At the HISS level, interstitial H near the interface of orthorhombic Hf0.5Zr0.5O2(100) on amorphous Al2O3 (1.4 Å into the orthorhombic Hf0.5Zr0.5O2 from interface 1, bonded to 1 O + 1 Zr at charge +1, bonded to 2 Hf + 1 Zr at charge -2) (remark: one site in one model; one charge is only metastable; the same calculation in HSE06 missed its lab check) shows a CTL (-1/-2) relative to the o-Hf<sub>0.5</sub>Zr<sub>0.5</sub>O<sub>2</sub> VBM of 6.70 eV. According to hybrid DFT (HSE06), an O vacancy with added H near the interface of orthorhombic Hf0.5Zr0.5O2(100) on amorphous SiO2 (1.9 Å into the amorphous SiO2 from interface 1) (remark: one site in one model; the passivant doesn't stay bonded at the defect; this method missed its lab check) has a CTL (+1/-1) relative to the o-Hf<sub>0.5</sub>Zr<sub>0.5</sub>O<sub>2</sub> VBM of 4.14 eV.